{"formula": "a single Mn adatom on Au(100)", "xc": "r²SCAN+rVV10", "remark": "this method missed its lab check on metal adatoms", "adatom binding energy relative to the free atom (negative = bound) [eV]": -3.431}
{"formula": "(10-10) surface of AlN with one NH2 group bonded to each outermost aluminum and one hydrogen atom to each outermost nitrogen", "case": "band of the rock of NH2 bonded to Al (6 modes per cell) at the reacting site before the step N-H* + MoO2Cl2 → N-MoO2Cl* + HCl, 0.9 nm² cell", "xc": "rev-vdW-DF2", "remark": "not checked against measurements", "infrared band strength per cell for out-of-plane polarisation [km/mol]": 85}
{"formula": "TaN", "sg": "#189", "case": "interstitial copper atom", "xc": "r²SCAN", "remark": "not checked against measurements; may not be converged with the cell's size; it pushes an atom of N off its site", "E_sol(Cu) vs. bulk Cu [eV]": 7.06}
{"formula": "step in which adsorbed CCCHO and adsorbed O react to give adsorbed CCCO and adsorbed OH on Rh(100)", "xc": "harmonic transition-state theory on rev-vdW-DF2", "remark": "this method missed its lab check on barriers", "log10 of the site-normalized forward rate constant in s⁻¹ at unit coverages, 200 °C": 0.4, "log10 of the site-normalized forward rate constant in s⁻¹ at unit coverages, 300 °C": 2.8, "log10 of the site-normalized forward rate constant in s⁻¹ at unit coverages, 400 °C": 4.4, "log10 of the reverse rate constant in s⁻¹ at 300 °C, per site at unit coverages": 2.7}
{"formula": "H interstitial in amorphous In-Zn-O (In:Zn = 2:1)", "case": "168-atom sample no. 8", "xc": "HISS + transition-state theory with r²SCAN prefactors", "remark": "a learned potential made the glass; the activation energy is too high, to judge by measurements; corrected for the glass's own relaxation", "log10 of the Arrhenius prefactor of the diffusivity in cm²/s for charge +1 between 100 and 400 °C": -0.4}
{"formula": "bare NiAl(110) surface", "case": "C atom (in a molecule with no bond to the surface; bonded to 3 H and C) of intact adsorbed Pt(MeCp)Me3, coverage 1.08 per nm²", "xc": "r²SCAN on r²SCAN+rVV10 geometries", "Bader charge on C in the ground state [e]": 0.01, "Bader atomic charge q(C) in the core-hole final state, hole charge counted [e]": -1.16, "extra electrons in the adsorbate's Bader volumes with the core hole relative to the ground state (overestimate of charge transfer)": 0.31}
{"formula": "amorphous silicon oxycarbide with 9% C and no H (modelled as Si42C10O64)", "case": "reaction Si-O + CH3OH → Si-OCH3 + H-O of one molecule with one Si-O bond, at one 1.66 Å bond picked as typical, with the attacked Si bonded to 3 O and 1 C, and the leaving O to 2 Si at an angle of 129° to the bond", "xc": "rev-vdW-DF2 on r²SCAN+rVV10 geometries", "remark": "the same calculation in r2SCAN+rVV10 missed its lab check on reaction energies; the glass is a bond-switching model", "reaction energy relative to the gas-phase molecule and the pristine glass (negative = exothermic) [eV]": 0.77}
{"formula": "SiC", "sg": "#186", "case": "Cr on Si's site at the C core of the Frank partial of vacancy type, 4H polytype, Burgers vector 1/4[0001], line along ⟨11-20⟩, fault plane (0001), lowest core structure found, one defect per 12.3 Å of line", "xc": "HSE06 on r²SCAN geometries", "remark": "the same calculation in r2SCAN missed its lab check in Si", "defect–dislocation binding energy for q = 0, positive for attraction [eV]": 1.54, "defect–dislocation binding energy for q = -1, positive for attraction [eV]": 2.22}
{"formula": "tetragonal SrTiO3", "sg": "I4/mcm", "case": "Co on Ti's site, net spin 3 μB at charge 0 and 4 μB at charge -1, in a metastable form at charge 0", "xc": "r²SCAN", "remark": "a lower electronic state was found; the spin is unsure; depends on the cell's size; may include a distortion of the host itself; such energies were too low in their lab check", "vertical optical emission energy, conduction band to defect, charge 0 before capture [eV]": 0.46, "vertical absorption energy for exciting a valence band electron to the defect at charge 0 [eV]": 1.84}
{"formula": "β-Si3N4(0001) surface terminated with 6.0 NH2 and 6.0 NH per nm²", "case": "band of the antisymmetric N-H stretch of weakly hydrogen-bonded NH2 bonded to Hf and Si (the lower in wavenumber of 2 such; one mode per cell) at the reacting site after the step N-HfCl2(NH2)* + NH3 → N-HfCl(NH2)2* + HCl (earlier: HfCl4 binds at N-H and loses Cl as HCl, then NH3 replaces the grafted group's Cl with NH2, releasing HCl), 1.5 nm² cell", "xc": "rev-vdW-DF2", "remark": "such values missed their lab check in r2SCAN+rVV10; the product may have lower forms", "ν̃_harm [1/cm]": 3411}
{"formula": "gaseous BCl2(NH3)", "case": "name: amminedichloroboron", "xc": "binary-encounter-Bethe (BEB) theory on G0W0 levels//ωB97X-D3(BJ)", "remark": "not checked against measurements", "electron-impact ionisation rate coefficient for Maxwellian electrons at kT = 2 eV [m³/s]": 7.6e-16, "electron-impact ionisation rate coefficient for Maxwellian electrons at kT = 3 eV [m³/s]": 4.4e-15, "electron-impact ionisation rate coefficient for Maxwellian electrons at kT = 5 eV [m³/s]": 2.3e-14, "electron-impact ionisation rate coefficient for Maxwellian electrons at kT = 10 eV [m³/s]": 1e-13}
{"formula": "amorphous Ga-Zn oxide (Ga:Zn = 1:2)", "case": "Ga atom (with a share of the trapped electrons; neighbours O at 1.90, 1.91 and 1.93 Å; nearest metal Zn at 2.60 Å; 5.35 Å from the defect) at interstitial H (charge -1; as a hydroxyl; nearest metals Zn at 2.5 Å, Zn at 2.6 Å, Ga at 2.7 Å, Zn at 2.7 Å and Ga at 2.7 Å)", "xc": "HSE06 on r²SCAN geometries", "remark": "such values missed their lab check; a learned potential made the glass; metals trap two of the electrons, and in HSE06 such forms are almost never as stable as charge +1; includes a lasting rearrangement of the glass; the sign means little, as η is near 1", "NQCC C_Q for Ga-71 [MHz]": -22.3, "electric field gradient asymmetry parameter": 0.92}
{"formula": "c-Si", "case": "zinc–carbon defect pair (Zn(Si)–C(i)), net spin 0 μB at charge 0 and 1 μB at charge -1, in a metastable form at charge -1", "xc": "HISS", "remark": "it has rearranged away from the named sites; the same atoms are lower as another defect; one charge would lose its carrier to a band", "mass-weighted atomic displacement between the relaxed 0 and -1 charge states [amu^½ Å]": 2.65, "max. atomic displacement, 0/-1 [Å]": 0.27}
{"formula": "OH⁻-mediated Si–Ge bond scission in the SiGe model cluster Si(SiH3)2(OH)-GeH3 in water", "case": "3 further explicit waters, etchant at 1 mol/L, associative path", "xc": "LC-ωPBE-D3(BJ)/SMD//B3LYP-D4", "remark": "this method missed its lab check; no saddle was found, so a constrained structure stands in for it", "Gibbs free energy of TS2 (Si–Ge bond cleavage) relative to the separated reactants at 25 °C [kJ mol⁻¹]": 20.7}
{"formula": "the reaction H2* → 2 H* on Si-terminated tetragonal MoSi2(112) precovered with 8.1 Cl per nm²", "case": "1.24 nm² cell", "xc": "r²SCAN+rVV10//rev-vdW-DF2", "remark": "the same calculation in rev-vdW-DF2 missed its lab check on clean surfaces' barriers; the layer has a lower arrangement that the search missed; the surface itself rearranges; counts from the reactant's rearranged layer; may include a further rebuilding of the surface; DFT didn't follow the whole path; it binds differently on the clean surface", "transition-state destabilization relative to the clean surface, both energies referenced to the gas (positive = less stable) [eV]": 0.03}
{"formula": "α-cristobalite SiO2(101) with a single-silanol density of 4.9 nm⁻²", "case": "band of the O-H stretch of OH bonded to Si (mixed with the O-H stretch of weakly hydrogen-bonded OH bonded to Si; one mode per cell) at the reacting site after the step O-SiMe3* + AlMe3 → O-AlMe2* + SiMe4 (earlier: SiMe3(NMe2) binds at O-H and loses NMe2 as HNMe2), 1.6 nm² cell", "xc": "GGA-PBEsol", "remark": "not checked against measurements; the product may have lower forms", "infrared band strength per cell for out-of-plane polarisation [km/mol]": 100}
{"formula": "gaseous Te(tBu)Cl", "case": "name: (tert-butyl)chlorotellurium", "xc": "G0W0@ωB97X-D3(BJ)//ωB97X-D3(BJ)", "remark": "not checked against measurements", "ionisation energy of occupied level 2, counted from the highest, degenerate levels grouped [eV]": 10.0, "ionisation energy of occupied level 3, counted from the highest, degenerate levels grouped [eV]": 11.8, "ionisation energy of occupied level 4, counted from the highest, degenerate levels grouped [eV]": 12.3, "ionisation energy of occupied level 5, counted from the highest, degenerate levels grouped [eV]": 12.4, "ionisation energy of occupied level 6, counted from the highest, degenerate levels grouped [eV]": 12.6, "ionisation energy of occupied level 7, counted from the highest, degenerate levels grouped [eV]": 13.5}
{"formula": "amorphous In-Ga-Zn oxide (In:Ga:Zn = 1:1:2)", "case": "In atom (with a share of the trapped electrons; neighbours O at 2.11, 2.12 and 2.39 Å; nearest metal Zn at 2.68 Å; 1.38 Å from the defect) at an O vacancy with one H 4.8 Å away (charge -1; as H on metal; the missing O was bonded to 1 In and 2 Zn; the metals nearest to the vacant site are In at 1.4 Å, Zn at 2.0 Å, Zn at 2.5 Å, Zn at 3.1 Å and Zn at 3.3 Å)", "xc": "r²SCAN ΔSCF", "remark": "not checked against measurements; a learned potential made the glass; metals trap two of the electrons, and in HSE06 such forms are almost never as stable as charge +1; without the cell's charged background, about 0.2 eV higher per unit of positive charge", "E_B(In 3d) − ⟨E_B(In 3d, defect-free film)⟩ [eV]": -0.60}
{"formula": "diamond-cubic Ge", "sg": "Fd-3m", "case": "Cr on Ge's site, at the measured lattice, charge -1, spin 3/2, about C3v symmetry, nucleus: Ge with 4 Ge at 2.43 to 2.45 Å, 6.12 Å from the atom with the most spin, mean of 3 alike", "xc": "r²SCAN on HSE06 geometries", "remark": "may be spin-contaminated; sensitive to the k-mesh; the isotropic part lacks core polarization", "isotropic component of the germanium-73 hyperfine tensor [MHz]": -3.47, "anisotropic ⁷³Ge hyperfine coupling constant b (A∥ = a + 2b) [MHz]": -0.06}
{"formula": "IrO2", "sg": "#136", "case": "tantalum atom occupying an iridium lattice site", "xc": "optB86b-vdW on r²SCAN geometries", "remark": "not checked against measurements", "heat of solution of tantalum (references: bulk Ta and bulk Ir) [eV]": -5.91}
{"formula": "tetragonal rutile SnO2", "case": "manganese atom occupying a tin lattice site, charge -1, spin 2, about C2h symmetry, nucleus: Sn with 6 O at 2.01 to 2.09 Å, 3.16 Å from the atom with the most spin, mean of 2 alike", "xc": "DD-PBE0 on HSE06 geometries", "atomic spin population (Voronoi partitioning) [electrons]": 0.005}
{"formula": "bilayer of GaSe-type GaInTe2 (Te-In-Ga-Te from the bottom) on GaSe-type GaInTe2 (Te-Ga-In-Te from the bottom) sliding from AbbA BccB to AbbA CaaC stacking", "case": "sites lettered from the bottom, anions in capitals", "xc": "DFT-LDA", "remark": "not checked against measurements", "lattice constant set equal to that of the freestanding monolayer [Å]": 4.118, "change in the electrostatic potential rise from the vacuum below to the vacuum above [mV]": 86.7, "magnitude of ΔP_2D/2 on switching (out-of-plane dipole per unit area) [pC/m]": 0.384, "sliding barrier ΔE [meV per unit cell]": 23.83, "energy barrier per unit area for interlayer sliding [meV/Å^2]": 1.622, "maximum interlayer shear stress [MPa]": 352}
{"formula": "gas-phase conversion of WBr2F3 to WBrF4 via protonolysis by HF with release of HBr", "xc": "ωB97M-V//ωB97X-D3(BJ)", "remark": "this method missed its lab check on transition metals' reaction enthalpies; strong spin-orbit coupling is left out", "heat of reaction ΔH at 298 K [kJ mol⁻¹]": -12.0, "Gibbs free energy of the products relative to the reactants at 100 °C and 1 bar [kJ mol⁻¹]": -12.5, "Gibbs free energy of the products relative to the reactants at 200 °C and 1 bar [kJ mol⁻¹]": -12.9, "Gibbs free energy of the products relative to the reactants at 300 °C and 1 bar [kJ mol⁻¹]": -13.2, "Gibbs free energy of the products relative to the reactants at 400 °C and 1 bar [kJ mol⁻¹]": -13.6}
{"formula": "m-HfO2", "case": "beryllium atom occupying a hafnium lattice site, charge 0, atom: Be with 3 O at 1.54 to 1.62 Å and 1 Hf at 2.78 Å, part of the defect", "xc": "r²SCAN ΔSCF", "remark": "such values missed their lab check, which had only other elements; metastable, as the same atoms form a lower defect; functionals differ on Be's initial-state shifts", "Be 1s initial-state CLS vs. Be_Hf (q = -2) [eV]": 0.84, "Be 1s XPS shift due to final-state effects (referenced to beryllium substituting for hafnium in the -2 charge state) [eV]": 0.02}
{"formula": "AlSb", "sg": "#216", "case": "interstitial Na at the intrinsic stacking fault on (111), charge +1, relative to its lowest site in the bulk on the polar fault's lower-energy side", "xc": "r²SCAN (VASP)", "remark": "not checked against measurements; uncertain by about 0.005 eV from the potential step across the fault", "E_site (1.7 Å from the fault midplane toward the cation face, neighbors: 3 Al + 3 Sb) [eV]": -0.306, "E_site (4.9 Å from the fault midplane toward the cation face, neighbors: 4 Al + 6 Sb) [eV]": -0.013, "relative energy of the site coordinated by 4 Sb, 4.9 Å from the fault centre towards the anion-terminated face [eV]": 0.170, "site energy at 5.8 Å from the fault center toward the anion face, next to 4 Al and 6 Sb [eV]": -0.004, "E_site (12.1 Å from the fault midplane toward the cation face, neighbors: 4 Al + 6 Sb) [eV]": 0.000, "relative energy of the site coordinated by 4 Sb, 12.1 Å from the fault centre towards the anion-terminated face [eV]": 0.181}
{"formula": "non-crystalline In–Ga–Zn oxide with [In]:[Ga]:[Zn] = 10:1:1", "case": "In atom (bonded to 6 O; 3.44 Å from the defect) at an O vacancy holding one H (charge -1; as H on metal; the missing O was bonded to 3 In and 1 Zn; nearest metals In at 2.1 Å, In at 2.1 Å, Zn at 2.2 Å, In at 2.6 Å and Zn at 3.7 Å)", "xc": "r²SCAN", "remark": "such values missed their lab check, which had only other elements; a learned potential made the glass; it may ionize in a larger cell; metals trap two of the electrons, and in HSE06 such forms are almost never as stable as charge +1", "C_Q (e²qQ/h) of ¹¹⁵In [MHz]": 154, "electric field gradient asymmetry parameter": 0.36}
{"formula": "amorphous InZnO_x (In/Zn = 1/2)", "case": "O atom (bonded to 1 In and 3 Zn; to 2 In and 2 Zn without the defect; 3.69 Å from the defect) at interstitial H (charge -1; as a hydroxyl; nearest metals Zn at 2.7 Å, In at 2.7 Å, Zn at 2.8 Å, Zn at 3.1 Å and Zn at 3.1 Å)", "xc": "LAK on r²SCAN geometries", "remark": "such values missed their lab check; a learned potential made the glass; it may ionize in a larger cell; metals trap two of the electrons, and in HSE06 such forms are almost never as stable as charge +1; includes a lasting rearrangement of the glass", "C_Q(¹⁷O) [MHz]": -2.20}
{"formula": "non-crystalline In–Ga–Zn oxide with [In]:[Ga]:[Zn] = 1:3:6", "case": "Zn atom (neighbours O at 1.95, 2.11 and 2.23 Å; H at 1.73 Å; nearest metal Zn at 2.67 Å; 1.66 Å from the defect) at an O vacancy with one H 2.3 Å away (charge -1; as H on metal; the missing O was bonded to 1 Ga and 3 Zn; the metals nearest to the vacant site are Ga at 1.5 Å, Zn at 1.7 Å, Zn at 1.7 Å, Zn at 2.6 Å and In at 3.4 Å)", "xc": "r²SCAN", "remark": "such values missed their lab check; a learned potential made the glass; metals trap two of the electrons, and in HSE06 such forms are almost never as stable as charge +1", "⁶⁷Zn NMR quadrupolar coupling parameter C_Q [MHz]": -8.8, "electric field gradient asymmetry parameter": 0.73}
{"formula": "HfZrO4", "sg": "#7", "case": "carbon–tantalum defect pair (C(O)–Ta(Hf)), polar orthorhombic phase, Hf and Zr in alternate (001) planes, charge 0, spin 1/2, on the O site with 2 Hf and 1 Zr at a mean 2.11 Å, about C1 symmetry, nucleus: Hf with 6 O at 2.05 to 2.25 Å and 1 C at 2.23 Å, 2.23 Å from the atom with the most spin", "xc": "PBEsol on HSE06 geometries", "remark": "this charge is never the stable one", "atomic spin population (Voronoi partitioning) [electrons]": 0.006}
{"formula": "gas-phase abstraction from AlH(CH3)2 by CF3 to form Al(CH3)2 and CHF3", "xc": "ωB97X-D3(BJ)", "entropy of reaction at 298 K and 1 bar [J/(mol K)]": -11.1, "zero-point vibrational energy contribution to the heat of reaction [kJ mol⁻¹]": 15.6}
{"formula": "corundum (Al2O3)", "case": "interstitial silver atom, net spin 1 μB at charge 0 and 0 μB at charge -1, in a metastable form at charge 0", "xc": "HISS", "remark": "one charge is never the lowest (negative U); such values missed their lab check", "emission linewidth at 0 K for hole capture by the -1 charge state [eV]": 0.65}
{"formula": "adsorbed antimony cluster of 2 atoms on clean ZrN(100)", "case": "lowest form found, unreacted with the surface", "xc": "GGA-PBEsol", "remark": "the same calculation in r2SCAN+rVV10 missed its lab check", "−E_form per atom of the adsorbed cluster, relative to isolated adatoms (positive = stable) [eV]": -0.36, "detachment energy of one atom to an isolated adatom [eV]": -0.71, "cluster binding energy per atom with respect to atoms in vacuum (> 0 if bound) [eV]": 3.15}